Computed values

| Crystal | Space group | System | Method | Remark | Result | observed |
|---|---|---|---|---|---|---|
| NbAuLi | #67 | at 9 GPa | SG4 | - | computed energy band gap 0.00 eV | - |
| ε-TiO | - | -0.8% biaxial strain in the (10-10) plane | PBEsol+DMFT | - | computed energy band gap 0.00 eV | - |
| K₂NaNbSe₄ | #121 | - | AM05 | - | softest optical mode frequency at q = 0 (negative if unstable) 55.77 1/cm | - |
| InCu2Sn4 | R-3m | -1% biaxial strain in the (11-20) plane | DFT-PBEsol | without LO-TO splitting | highest-frequency Γ mode without LO–TO splitting 159 1/cm | - |
| BaInZn₂Ge | #44 | - | SevenNet-l3i5 (machine-learned potential) | - | incompressibility 38 GPa | - |
| In2AlBAs4 | Amm2 | on the lattice of In2AlBP4 | DFT (r2SCAN) | doubtful: the gap is so narrow that the bands may be crossed or inverted | computed energy band gap 0.11 eV | - |
| BaPt4In | F-43m | - | DFT-PBEsol | - | V/N 19.2 Å^3/atom | - |
| Cu₃ZnGa₂ | #123 | - | DFT-PBEsol | - | V/N 12.9 Å^3/atom | - |
| rock-salt LaP | Fm-3m | - | DFT (r2SCAN) | - | VRH Poisson's ratio 0.241; longitudinal acoustic velocity (polycrystalline average) 5.258 km/s; vt (polycrystal) 3.072 km/s; ΘD (elastic) 334.4 K | - |
| Ba4SbCl5 | Immm | - | DFT-PBEsol | doubtful | static dielectric constant 9.8 | - |
| K2PtP2 | Cmcm | - | DFT (r2SCAN) | - | E_form -0.66 eV per atom | - |
| Te₂P₂S | #166 | - | DFT (LDA) | - | effective mass of electrons 0.09 m_0 | - |
| Ba₃Al₂Zn | #123 | - | hybrid DFT (HSE06) | - | incompressibility 22 GPa | - |
| MgCd₃Te₃S | #8 | - | HSEsol | - | reciprocal of the direction-averaged inverse hole effective mass 0.314 m_0; isotropic shear modulus μ (Hill approximation) 15.61 GPa; Hill Young's modulus EH 42.15 GPa; maximum zone-centre vibrational frequency of the computational cell 326.2 1/cm; mixing enthalpy with respect to I-42m MgCd₃Te₄ and I-42m MgCd₃S₄ 18.10 meV per atom; VRH Poisson's ratio 0.350 | - |
| Ti₃Te₂ | #139 | - | optB88-vdW | - | DOS within ~0.4 eV of EF 0.877 states/eV per atom | - |
| Rb₂CaCl₂Br₂ | #139 | - | hybrid DFT (HSE06) | - | E_form -2.21 eV per atom | - |
| Al₆N₅As | #157 | - | DFT (r2SCAN) | - | V/N 11.9 Å^3/atom | - |
| Ga₃Bi₃TeSe₅ | #8 | - | MACE-MPA-0 (machine-learned potential) | - | incompressibility 32 GPa | - |
| BeHg₂Zn₂Se₅ | #119 | -2.4% uniaxial strain along [100] | DFT-PBEsol | - | E_strain 2.851 meV per atom; tension-positive uniaxial stress -1.628 GPa | - |
| Rb₃K₃TeS₂Se₃ | #146 | -0.75% uniaxial strain along [1-100] | DFT (r2SCAN) | - | E_strain 0.145 meV per atom; tension-positive uniaxial stress -0.163 GPa | - |
| ZrO₂ | #12 | - | DFT (r2SCAN) | - | E_form -3.66 eV per atom | ZrO2 (phase not stated): formation enthalpy = -3.8047 eV/atom (298 K) |
| TaPd3 | R-3m | - | SevenNet-0 (machine-learned potential) | - | maximum zone-centre vibrational frequency of the computational cell 190.7 1/cm | - |
| IrPt₃Rh₄ | #166 | at 4.5 GPa | r2SCAN+SOC | - | DOS within ~0.2 eV of EF 1.399 states/eV per atom | - |
| Lu2Pt2Ga | C2/m | - | DFT (r2SCAN) | - | cell length a 7.032 Å; b 8.229 Å; c 4.286 Å; calculated density 13.68 g/cm³; mean nearest-neighbor separation 2.705 Å; average distance from Ga to its 4 nearest neighbors 2.590 Å | - |
| CdZn₃Te₂Se₂ | #38 | - | r2SCAN+D3(BJ) | - | computed energy band gap 1.08 eV | - |
| SrRu₂O₆ | #162 | +0.8% biaxial strain in the (10-10) plane | GAM | - | V/N 14.3 Å^3/atom | - |
| Cu₂HgGeS₂Te₂ | #5 | -2% biaxial strain in the (010) plane | hybrid DFT (HSE06) | - | V/N 23.8 Å^3/atom | - |
| Sn₄ZrS₉Te | #156 | - | DFT (r2SCAN) | doubtful: it includes the strain energy of another functional's geometry | E_form -0.71 eV per atom | - |
| InAl₃P₄ | #160 | on the lattice of InAl3As4 | hybrid DFT (HSE06) | - | computed energy band gap 2.15 eV | - |
| B3NP2 | Imm2 | - | DD-RSH-CAM | - | computed energy band gap 1.52 eV | - |
| In₂S₂BrI | #25 | - | rVV10 | - | incompressibility 25 GPa | - |
| SrBi₂O₄ | #12 | +0.75% biaxial strain in the (100) plane | DFT (LDA) | - | computed Eg (direct) 2.670 eV | - |